Simulation summary

PBE run on Mg3GaAlO6 in R3m, uniaxial strain ∥ [0001]: +1% finished: theoretical minimum direct band gap = 2.924 eV
PBEsol run on ZrTiN2O in Cm, under 20 GPa pressure finished: theoretical minimum direct band gap = 1.432 eV